Na2BiInS4 in P2/c; HSE06; calculated band gap: 2.5 eV
Ca18OsO19 in R-3; r²SCAN; average volume per atom: 13 Å³ per atom
BeAs$_{2}$O$_{6}$ in C2, #5; r²SCAN; bulk modulus B: 49 GPa
Co$_{12}$Zn$_{4}$N$_{3}$ in Im$\bar{3}$m, #229, interstitial H atom; r²SCAN; E$_{b}$ of one added H atom: -0.17 eV; ΔV on adding one H atom: 1.5 Å3; change in total magnetic moment of the cell on adding one H atom: -3.4 Bohr magnetons; total moment difference M$_{tot}$(host) − M$_{tot}$(host + one H atom): 3.40 Bohr magnetons
ordered In$_{0.4}$Al$_{0.6}$P in Cmc2$_{1}$, #36, Si at the P position; the study of a defect (r2SCAN, against HSE06's band edges); E$_{form}$ (mid-gap Fermi level, growth conditions favoring the defect): 1.06 eV
B2SeS in P21/m, start: r²SCAN; GW (G0W0 from r2SCAN); calculated band gap: 4.0 eV
Mg$_{11}$CdZn$_{12}$O$_{24}$ in Pm, #6; r2SCAN+rVV10, averaged at 300 K; mean hole effective mass m$_{h}$*: 3.61 m0
Be$_{6}$BPO$_{4}$N$_{4}$ in Pnma, #62; r2SCAN+rVV10; average volume per atom: 7 Å³ per atom